Simulation summary

Task: estimate the HSE06+D3(BJ) result for In6S2Se2Te5 (C2/m).
Answer: calculated bandgap energy 0.00 eV